DFT results

Calculations on Al3GaS4F4 (P3m1) with r²SCAN+D3(BJ) yield an electron effective mass of 0.37 m₀.
With DFT (LDA), we obtain for Mn2S3 (R-3c) a magnetic moment of 0.0 μB per atom.
With SevenNet-l3i5 (machine-learned potential), we obtain for Co3Ga (Pm-3m) (-2% isotropic strain within the (001) plane) an elastic strain energy of 3.404 meV/atom and a mean in-plane stress σ_∥ (positive = tensile) of -2.638 GPa.
Calculations on GdCu2 (Imma) with DFT-HSE06 yield a computed energy gap of 0.0 eV.
Calculations on β-GaS (P63/mmc) (+1.5% uniaxial strain along [11-20]) with r²SCAN+D4 yield a directional harmonic mean hole mass ⟨1/m_h*⟩⁻¹ of 0.541 m₀.
Calculations on HgMg4S5 (I-4) (uniaxially strained by +1.5% along [110]) with HSE12 yield a computed minimum direct band gap of 3.740 eV.
With DFT-r2SCAN, we obtain for RhBiSe (P213) an energy at which optical absorption first reaches 10 per micrometre of 1.022 eV, a R(589 nm) of 51.94 %, a refractive index n (λ = 589 nm) of 4.010, an extinction coefficient κ (λ = 589 nm) of 2.876, a refractive index n (λ = 193 nm) of 1.230 and an extinction coefficient κ (λ = 193 nm) of 1.558.
With HSE06+D3, we obtain for CdI2-type HfSe2 ([11-20], [1-100] shear strain component = +1.12%) an average distance from each atom to its closest neighbor of 2.655 angstrom, a shortest Hf–neighbor distance in the first coordination shell of 2.655 angstrom and a distance from Hf to its farthest first-shell neighbor of 2.665 angstrom.